an extra Zn atom in amorphous AlN, charge +2, mean over cells' lowest sites
functional: r2SCAN meta-GGA
remark: a learned potential made the glass
QB(Zn): 0.98 e
net spin magnetization: 0 μB

Ru–Rh pair (neutral atoms, isolated), lowest-energy state found, with respect to the isolated atoms
functional: scalar-relativistic Hartree-Fock
remark: not checked against measurements
pair interaction energy at an interatomic distance of 1.3 Å: 44.03 eV
pair interaction energy at an interatomic distance of 1.4 Å: 27.80 eV
pair interaction energy at an interatomic distance of 1.5 Å: 18.36 eV
pair interaction energy at an interatomic distance of 1.6 Å: 12.71 eV
pair interaction energy at an interatomic distance of 1.8 Å: 6.094 eV
pair interaction energy at an interatomic distance of 2 Å: 2.823 eV

splitting of chemisorbed SiFI3 into adsorbed SiFI2 and an iodine adatom on Si-terminated TaSi2(10-12)
functional: harmonic transition-state theory on r²SCAN+rVV10//rev-vdW-DF2
remark: the same calculation in rev-vdW-DF2 missed its lab check on barriers
log10(k1/s⁻¹), forward step, T = 200 °C: 10.3
log10(k1/s⁻¹), forward step, T = 300 °C: 10.7
log10(k1/s⁻¹), forward step, T = 400 °C: 11.0
base-10 logarithm of the reactive sticking coefficient at 300 °C: -1.4

a free-standing (110) film of 8 cation layers cut from monoclinic (P21/c) Hf0.5Zr0.5O2, Hf and Zr in alternate planes, with 1 × (O replaced by NH) on each face per 38 Å² cell
functional: r²SCAN+rVV10
remark: not checked against measurements; sensitive to the arrangement of H
effective coordination number CN_eff for cation plane 7, starting from the termination with the higher vacuum level: 6.5
effective coordination number CN_eff for cation plane 8, starting from the termination with the higher vacuum level: 5.3

GaN:Mg,O (layered hexagonal, planarity enforced, Mg = 4.17% of cations, O = 4.17% of anions), σ = 0, single SQS configuration, Ga46Mg2N46O2
functional: r²SCAN+rVV10
remark: not checked against measurements
lattice parameter a: 3.310 Å
lattice parameter c: 4.681 Å

adsorbed Al atom on the Ca termination of C15 Al2Ca(100), unreconstructed surface, lowest-energy termination
functional: RPBE
remark: the same calculation in r2SCAN missed its lab check on pure metals' adatoms; this ideal face wouldn't be stable in equilibrium
diffusion barrier along the slower of two orthogonal surface directions: 0.76 eV
activation energy of diffusion, formation plus migration (along the slower of two perpendicular surface axes, stoichiometric crystal at 300 °C): 1.04 eV
barrier height for defect migration along the faster of two perpendicular surface axes: 0.69 eV
activation energy of diffusion, formation plus migration (along the faster of two perpendicular surface axes, stoichiometric crystal at 300 °C): 0.97 eV

m-HfO2(010) between two Mo(110) contacts (5.6 extra O/nm²), O atom (bonded to 4 Hf at 2.12 to 2.31 Å; 4.3 Å into the monoclinic HfO2(010) from the electrode's outer plane) in a stack
functional: PBEsol ΔSCF on r²SCAN geometries
remark: atoms' shifts narrowly missed their lab check; one small model of the interface; the shift's zero is unsure by a few tenths of an eV
O 1s core-electron binding energy shift (ΔCEBE), zeroed at the mean 3 to 5.5 Å from the metal in the monoclinic HfO2(010) layer: 0.32 eV
initial-state (IS) core-level shift ΔEIS of O 1s, with the mean binding energy 3 to 5.5 Å away from the metal in monoclinic HfO2(010) taken as zero: 0.37 eV
final-state (screening) contribution to the O 1s binding energy shift with respect to the average in monoclinic HfO2(010) at 3–5.5 Å from the metal: -0.05 eV

SiO2 (amorphous), reaction Si-O + H2O → Si-OH + H-O of one molecule with one Si-O bond, one bond chosen as representative, 1.63 Å long, coordination 4 O at the attacked Si and 2 Si at the leaving O, angle at that O 142°
functional: r²SCAN on r²SCAN+rVV10 geometries
remark: barely checked against measurements; a learned potential made the glass; probably about 0.2 eV too low, to judge by coupled cluster on molecules
energy of the activated complex relative to the free gas and the bare glass: 1.43 eV
activation energy relative to the molecule's lowest-energy state next to the bond: 1.71 eV